First-principles data

r²SCAN run on orthorhombic V₂As in Pmmn, #59 finished: maximum local magnetic moment = 1.64 μB, magnetic polarization J = 0.00 T, magnitude of the spin polarisation of the Fermi-level density of states = 0.0 %, min(E_non-FM) − EFM = -37 meV per magnetic atom
r²SCAN+U run on tetragonal Rb₄MnF₆ in P4/mmm, #123 finished: maximum local magnetic moment = 4.20 μB, magnetic polarization J = 0.00 T, min(E_non-FM) − EFM = -29 meV per magnetic atom
r²SCAN+U run on tetragonal VBrCl in I4₁md, #109 finished: maximum local magnetic moment = 2.51 μB, magnetic polarization J = 0.00 T, min(E_non-FM) − EFM = -15 meV per magnetic atom
r²SCAN+U run on Li5V3O8 in C2/c (remark: the magnetic order is undecided) finished: maximum local magnetic moment = 1.35 μB, magnetic polarization J = 0.00 T, min(E_non-FM) − EFM = -16 meV per magnetic atom